First-principles data

| Formula | Case | Functional | Remark | IP [eV] |
|---|---|---|---|---|
| CuTe2Br | two-dimensional (2D) nanosheet | HSE06 hybrid DFT | - | 5.88 |
| WTe2 (tungsten ditelluride) | two-dimensional (2D) nanosheet, +1.6% in-plane biaxial strain | DFT (PBEsol) | - | 4.82 |
| MoSTe | two-dimensional (2D) nanosheet | SCAN | doubtful | 4.57 |
| BiSbTe3 | two-dimensional (2D) nanosheet | DFT (PBE) | - | 5.22 |
| WS2 | sheet, +0.8% biaxial strain in its plane | DFT (PBE) | - | 5.70 |
| MnFeP2Se6 | two-dimensional (2D) nanosheet | DFT-LDA | - | 4.99 |
| WSSe | two-dimensional (2D) nanosheet | DFT (PBEsol) | doubtful | 5.10 |
| Ti2SSe3 | two-dimensional (2D) nanosheet | r2SCAN meta-GGA | - | 6.35 |
| CaI2 (calcium iodide) | two-dimensional (2D) nanosheet, using the PbI2 cell parameters | vdW-DF-cx | - | 6.57 |
| GeCrTe3 | sheet, +4% biaxial strain in its plane | revPBE | - | 5.46 |
| NaSbSeTe | two-dimensional (2D) nanosheet | DFT (PBEsol) | - | 4.75 |
| WMoO6 | two-dimensional (2D) nanosheet | HSE06@PBE | doubtful | 9.89 |